Simulation summary

a-GaZnO (Ga:Zn = 1:1), Ga atom (bonded to 4 O; 3.59 Å from the defect) at an O vacancy (charge 0; the missing O was bonded to 2 Ga and 1 Zn; nearest metals Ga at 1.6 Å, Zn at 1.7 Å, Ga at 2.8 Å, Zn at 3.0 Å and Ga at 3.2 Å)
functional: LAK on r2SCAN geometries
remark: such values missed their lab check; a learned potential made the glass
⁷¹Ga quadrupole coupling constant (C_Q): -14.5 MHz

Hf2Si2O5N2 in the amorphous state, reaction Hf-N + H2 → Hf-H + H-N of one molecule with one Hf-N bond, r(Hf–N) = 2.01 Å, one bond selected for low ETS, attacked Hf CN = 3 (O) + 2 (N), leaving N CN = 4 (Hf), θ(Hf–N–Hf) = 96°/103°/151° to this bond
functional: PBE0-D3(BJ) on r2SCAN+rVV10 geometries
remark: not checked against measurements; a learned potential made the glass; the search is unsure in glasses with a metal
energy of the pre-reaction complex relative to the gas-phase molecule and the bare glass: 0.02 eV

(001) surface of monoclinic HfO2, hydroxylated with 7.6 bridging OH per nm², reaction O-H* + O-BCl2* → (O)2BCl* + HCl (later ligand exchange; following O-H* + BCl3 → O-BCl2* + HCl; the grafted B is bonded to two O of the surface), calculated in a cell of 1.06 square nanometers
functional: RPBE//r2SCAN+rVV10
remark: r2SCAN+rVV10 missed its lab check on barriers; a lower path may exist; the initial surface has a lower form; the products lie above the transition state; the saddle covers only part of the step
energy barrier: 0.41 eV

hexagonal La2O3 (space group P-3m1), Ge on La's site next to a vacancy of O, charge 0, spin 1/2, on the O site with 4 La at a mean 2.39 Å, about Cs symmetry, nucleus: O with 1 Ge at 1.91 Å and 3 La at 2.49 to 2.64 Å, 1.91 Å from the atom with the most spin, mean of 2 alike
functional: DD-PBE0 on HSE06 geometries
remark: this charge is never the stable one
¹⁷O A_iso: -4.12 MHz
¹⁷O anisotropic HFCC A_aniso (A∥ = A_iso + 2A_aniso): -8.03 MHz
¹⁷O NQCC: -3.71 MHz
integrated spin magnetization in the atom's Voronoi volume: 0.049 electrons

O-terminated TiN(111) (1 ML of O on the sites of the next N layer, with H on one third of the O atoms), Cl atom (bonded to Ta, and to Ti of the surface) of intact adsorbed TaCl5, surface concentration Γ = 1.08 nm⁻²
functional: r2SCAN on r2SCAN+rVV10 geometries
remark: an idealized termination; a bond of the surface opens
atoms-in-molecules (AIM) charge on Cl in the ground state: -0.59 e
final-state partial charge on Cl from Bader analysis, including the charge of the core hole: 0.01 e
Bader electrons gained by the adsorbate upon core-hole creation (overestimates the charge transfer): 0.77

Ru(0001) with 1 ML of H in fcc sites, C atom (in a molecule with no bond to the surface; bonded to 2 C and S) of intact adsorbed PhSH, surface concentration Γ = 0.99 nm⁻²
functional: r2SCAN+rVV10
bonded C–C distance: 1.40 Å
bond distance R(C–S): 1.76 Å
vertical position with respect to the top non-H surface atom prior to adsorption: 3.7 Å

tin substituting for zinc near the interface of amorphous Al2O3 on amorphous InGaZn4O7, d = 0.3 Å from interface 2 into a-Al2O3, local coordination 3 × O
functional: DFT-HSE06
remark: one site in one model
M_tot (spin) for charge state +2: 0.00 Bohr magnetons
shortest bond distance from the Sn atom, to a neighbouring O, charge state +2: 2.015 Å
IAO partial charge on Sn (charge state +2): 1.80 e

wurtzite AlN (space group P63mc), Zr–C defect pair (Zr(Al)–C(N)), charge -1, spin 1/2, about Cs symmetry, nucleus: N with 3 Al at 1.84 to 1.88 Å and 1 Zr at 2.09 Å, 2.09 Å from the atom with the most spin, mean of 2 alike
functional: PBEsol on HSE06 geometries
remark: rough, as it's sensitive to the k-mesh
¹⁴N isotropic hyperfine coupling constant: 4.65 MHz
nitrogen-14 anisotropic hyperfine parameter (A∥ − a)/2: 1.06 MHz

Ga interstitial in a-Ru50Ti50, inserted into the largest voids, then relaxed, average over sites
functional: RPBE on r2SCAN geometries
remark: not checked against measurements; a learned potential made the glass
solution energy with respect to elemental bulk Ga: -0.43 eV
E_sol(TS) of the lowest-barrier hop, ref. bulk Ga: 0.70 eV

monoclinic ZrO2, substitutional N on the O site (N(O)), O site with Zr coordination number 3 and average bond distance 2.09 Å, supercell moment 0 μB for charge +3, 1 μB for charge +2, metastable atomic arrangement for charge +2
functional: HISS
remark: one charge is never the lowest (negative U); the spin is unsure; a lower electronic state was found; one vibration describes it poorly; such values missed their lab check
HR factor, q = +3, starting at the q = +2 geometry: 28
1D effective phonon energy ħΩ, charge +3, +3/+2 CCD: 78 meV
1D effective phonon energy ħΩ, charge +2, +3/+2 CCD: 35 meV

the Si adatom on Mo/Si-terminated C11b MoSi2(110), ideal cut
functional: RPBE + transition-state theory with r2SCAN vibrations
remark: the same calculation in r2SCAN missed its lab check on pure metals' adatoms; this ideal face wouldn't be stable in equilibrium
log10 D_defect (cm²/s) at 300 °C, ⊥ [-110]: -7.7

ordered Hf0.5Zr0.5O2 (space group Pc), Sr–N defect pair (Sr(Hf)–N(O)), polar orthorhombic phase, Hf and Zr in alternate (001) planes, charge 0, spin 1/2, on the O site with 2 Hf and 1 Zr at a mean 2.11 Å, about C1 symmetry, nucleus: Hf with 7 O at 1.99 to 2.64 Å and 1 N at 2.17 Å, 2.17 Å from the atom with the most spin
functional: DFT-HSE06
remark: the isotropic part lacks core polarization
Hf-177 isotropic HFCC: -15.2 MHz
axial part (A∥ − A_iso)/2 of the ¹⁷⁷Hf hyperfine tensor: 0.89 MHz

amorphous Si2N2O surface bearing 1.7 NH2, 3.4 OH and 3.4 NH nm⁻², C atom (bonded to 3 H and Al; one of 3 alike) of intact adsorbed AlMe3, surface concentration Γ = 0.85 nm⁻²
functional: r2SCAN+rVV10
remark: one small patch, and a learned potential made the glass; the surface is metastable, as it has a lower form
length of the shortest carbon–hydrogen bond: 1.09 Å
longest C–H bond length: 1.10 Å
bond distance R(C–Al): 1.98 Å
vertical position with respect to the top non-H surface atom prior to adsorption: 0.7 Å

amorphous mixed oxide of indium, gallium and zinc in the atomic proportions 1:4:1, O atom (bonded to 3 Ga; 2.90 Å from the defect) at interstitial H (charge -1; as a hydroxyl; nearest metals Ga at 2.5 Å, Zn at 2.5 Å, Ga at 2.5 Å, Ga at 2.5 Å and Ga at 2.7 Å)
functional: HSE06 on r2SCAN geometries
remark: such values missed their lab check; a learned potential made the glass; metals trap two of the electrons, and in HSE06 such forms are almost never as stable as charge +1; includes a lasting rearrangement of the glass
C_Q(¹⁷O): -3.88 MHz

1 Zr_Mg + 2 Li_Mg in 16-formula-unit rock-salt MgO, stress-free monoclinic Cm phase, most stable ordering found, pseudocubic frame with a ≤ b ≤ c
functional: DFT-PBEsol
remark: not checked against measurements; includes local shifts around the defects
average a-axis polar displacement of magnesium atoms: 0.004 Å
mean Mg polar displacement along the b axis: 0.000 Å
site-averaged Mg polar displacement δc: 0.005 Å
P_ionic from formal oxidation states: 0.9 μC/cm²

cation–anion co-doped tetragonal Hf0.5Zr0.5O2 (P42/nmc) with La on 6.25% of cation sites and H on 3.12% of anion sites, fully relaxed, single Hf15Zr15La2O62H2 SQS
functional: DFT (LDA)
remark: the same calculation in r2SCAN+rVV10 missed its lab check
ΔE relative to the polar Pca2_1 phase: 29.8 meV per formula unit

(111)-oriented rock-salt MgO/BeO superlattice, alternating 4 and 2 cation layers, zero-stress cell, space group P21/m, pseudocubic axes a ≤ b ≤ c, single domain, 0 K, constant strain
functional: DFT (LDA)
remark: not checked against measurements; r2SCAN+rVV10 misses the rise in permittivity seen in real (Be,Mg)O films
lowest principal value of the static dielectric constant κ: 7.38
intermediate principal value of the static permittivity tensor: 8.35
maximum principal static relative permittivity: 10.6

a-InGaO (In:Ga = 1:1), O atom (bonded to 1 In and 2 Ga; 3.41 Å from the defect) at interstitial H (charge -1; as H on metal; nearest metals Ga at 1.5 Å, Ga at 2.6 Å, Ga at 2.9 Å, In at 2.9 Å and Ga at 3.0 Å)
functional: DFT-r2SCAN
remark: not checked against measurements; a learned potential made the glass; usually not the lowest form at this charge; includes a lasting rearrangement of the glass; without the cell's charged background, about 0.2 eV higher per unit of positive charge; with the core hole its sign may differ
initial-state O 1s core-level binding energy shift relative to the O average in the defect-free film: -0.55 eV
initial-state O 1s core-level binding energy shift relative to the same atom in the defect-free structure: -0.14 eV

surface reaction Mo(NH3)(PF3)4(ads) → Mo(PF3)4(ads) + NH3(ads) on Mo/N-terminated β-Mo2N(001)
functional: harmonic transition-state theory on r2SCAN+rVV10//rev-vdW-DF2
remark: the same calculation in rev-vdW-DF2 missed its lab check on barriers; the program warned about an electronic state; further bonds break past the saddle
log10 of the backward rate constant in site⁻¹ s⁻¹ at 300 °C and unit coverages: -5.7

Mn monomer on Pd(111)
functional: transition-state theory on r2SCAN+rVV10 with PBEsol's prefactor
remark: this method missed its lab check on barriers; the slab's magnetism may be an artefact
jump rate per path along the easiest diffusion direction at 25 °C: 2.5e+10 s⁻¹
jump rate per path along the easiest diffusion direction at 100 °C: 6.2e+10 s⁻¹

unfunctionalized GaN(10-10), ordered monolayer of the thiol C6HF5S (R-SH → RS* + H*, R = pentafluorophenyl, H* on a surface anion), grafting density 3.04 molecules/nm², 1 per simulation cell
functional: r2SCAN+rVV10 on rev-vdW-DF2 geometries
remark: this kind of calculation missed its lab check; such changes were mostly too negative
coating-induced vacuum level shift without band bending: 0.50 eV

amorphous mixed oxide of indium, gallium and zinc in the atomic proportions 3:2:1, In atom (with a share of the trapped electrons; neighbours O at 2.14, 2.17, 2.21 and 2.37 Å; nearest metal Ga at 2.63 Å; 2.1 Å from the defect) at an O vacancy holding one H (charge -1; as H on metal; the missing O was bonded to 2 In, 1 Ga and 1 Zn; nearest metals Ga at 1.6 Å, In at 2.1 Å, In at 2.2 Å, Zn at 2.9 Å and Zn at 3.0 Å)
functional: LAK ΔSCF on r2SCAN geometries
remark: not checked against measurements; a learned potential made the glass; it may ionize in a larger cell; metals trap two of the electrons, and in HSE06 such forms are almost never as stable as charge +1; without the cell's charged background, about 0.2 eV higher per unit of positive charge
core-electron binding energy shift ΔCEBE of In 3d from the In mean in the defect-free film: -0.64 eV

interstitial H near the HfO2/In-terminated InAs(001) interface, 1.3 Å into the InAs from interface 1, the upper cation-terminated (001) face of InAs against HfO2, bonded to 1 O at charge +1, bonded to 1 O at charge -1
functional: DFT-HSE06
remark: one site in one model; one charge is only metastable; the H stays a proton, with its electrons on the stack's own atoms; its depth differs with its charge; this method missed its lab check; includes rebonding
mass-weighted structural difference between the equilibrium geometries in charge states 0 and -1: 24.7 amu^½ Å

gas-phase ion-pair formation e⁻ + CoF(iPr-amd) → CoF⁻ + iPr-amd⁺ (rearranged) + e⁻, iPr-amd: N,N'-diisopropylacetamidinato
functional: r2SCAN-D4//ωB97X-D3(BJ)
remark: not checked against measurements
thermochemical onset at 0 K: 8.16 eV